DFT results

Task: estimate the ωB97M-V on a saddle from the learned potential OrbMol-v2 result for the gas-phase formation of Ta(SiH₃)Cl₄ and SiH₃Cl from TaCl₅ and Si₂H₆ by silylation (remark: not checked against measurements; DFT didn't confirm this saddle).
Answer: electronic energy of the singlet transition state relative to the separated reactants 126.3 kJ mol⁻¹

Task: estimate the ωB97M-V on a saddle from the learned potential OrbMol-v2 result for the homogeneous gas reaction MoOF₄ + H → MoOF₃ + HF (abstraction by H) (remark: not checked against measurements; DFT didn't confirm this saddle).
Answer: relative electronic energy of the doublet TS (separated reactants = 0) 78.9 kJ mol⁻¹

Task: estimate the r²SCAN-D4 on a saddle from the learned potential OrbMol-v2 result for the addition reaction OsO₄ + BH₃ → OsH(O)₃(BH₂O) in the gas phase (remark: not checked against measurements; DFT didn't confirm this saddle).
Answer: transition-state energy without ZPE or thermal corrections vs. the free reactants (singlet route, step 1 of 2) -10.8 kJ mol⁻¹

Q: What does PBE0-D3(BJ) on a saddle from the learned potential OrbMol-v2 give for the addition reaction RuO₄ + BH₃ → RuH(O)₃(BH₂O) in the gas phase (remark: not checked against measurements; DFT didn't confirm this saddle)?
A: The transition-state energy without ZPE or thermal corrections vs. the free reactants (singlet route, step 1 of 2) is -44.3 kJ mol⁻¹.